First-principles data

TiV3Co4Si4 [Pm, no. 6] was studied in DFT-PBEsol, where its formation energy equals -0.72 eV per atom. Within DFT-PBEsol, Cs2LiTiCl6 [P-3m1] is found to have a formation energy of -1.94 eV per atom. sodium sulfite [P21/c, no. 14] was studied in SevenNet-0 (machine-learned potential), where its formation energy equals -1.70 eV per atom. In experiments on Na2SO3 (P-3), the formation enthalpy is -1100.8 kJ/mol (298 K). Sr2AgGa [R3m, no. 160] was studied in DFT-PBEsol, where its formation energy equals -0.30 eV per atom. Within DFT (LDA), Ge2Sn2STe3 [P4/mmm, no. 123] (remark: doubtful: it includes the strain energy of another functional's geometry) is found to have a formation energy of -0.16 eV per atom. Within PET-OMat-S (machine-learned potential), TaWCo6 [Pmm2, no. 25] is found to have a formation energy of -0.13 eV per atom. NbAg2 [Immm] was studied in PET-OMat-S (machine-learned potential), where its formation energy equals 0.29 eV per atom. Within vdW-DF-C09, Ti5In [Cmmm] (remark: doubtful: it includes the strain energy of another functional's geometry) is found to have a formation energy of -0.09 eV per atom. ordered Rb0.8K0.2I [Immm, no. 71] was studied in DFT (LDA) (remark: doubtful: it includes the strain energy of another functional's geometry), where its formation energy equals -1.77 eV per atom. zinc nitride [P-3m1, no. 164] was studied in DFT (LDA), where its formation energy equals 0.07 eV per atom. In the lab, Zn3N2 (cubic D5_3 type, Ia-3) shows a formation enthalpy of -22.2 kJ/mol, or -0.046 eV/atom (298 K). W3GaC2 [P63/mmc] was studied in PET-OMAD-S (machine-learned potential), where its formation energy equals 0.08 eV per atom. LuAgS2 [I41md, no. 109] was studied in BEEF-vdW (remark: doubtful: it includes the strain energy of another functional's geometry), where its formation energy equals -1.31 eV per atom. Ag2CdSiS3Te [Pc, no. 7] was studied in DFT (r2SCAN), where its formation energy equals -0.47 eV per atom. Within DFT-PBEsol, CuAg [Pmma, no. 51] is found to have a formation energy of 0.10 eV per atom. AuSn5Sb4 [I4/mmm, no. 139] was studied in DFT (LDA) (remark: doubtful: it includes the strain energy of another functional's geometry), where its formation energy equals 0.00 eV per atom. Mo3Co4Ni5 [P4/mmm, no. 123] was studied in DFT-PBEsol, where its formation energy equals 0.00 eV per atom. Within DFT-PBEsol, VIrRhCo [Pmmm, no. 47] is found to have a formation energy of -0.37 eV per atom. Within DFT-PBEsol, Na2AgAuS2 [P-6m2, no. 187] is found to have a formation energy of -0.55 eV per atom. scandium oxide [Pbca, no. 61] was studied in DFT (LDA) (remark: doubtful: it includes the strain energy of another functional's geometry), where its formation energy equals -4.02 eV per atom. When Sc2O3 (Ia-3) is measured, the formation enthalpy is -1908.7 kJ/mol (298 K). Cr2ZnN [P63/mmc, no. 194] was studied in DFT (r2SCAN), where its formation energy equals -0.11 eV per atom. Within RPA@r2SCAN, NiCu2Al3 [P4/mmm, no. 123] is found to have a formation energy of -0.34 eV per atom. Within DFT (r2SCAN), Sc3Ru2Zn4 [C2/m, no. 12] is found to have a formation energy of -0.38 eV per atom. Within PET-OMat-S (machine-learned potential), HfTi3MoSe10 [P3m1, no. 156] (remark: doubtful: it includes the strain energy of another functional's geometry) is found to have a formation energy of -0.98 eV per atom. Within DFT-PBEsol, LiAg2TaSe4 [C2, no. 5] is found to have a formation energy of -0.40 eV per atom.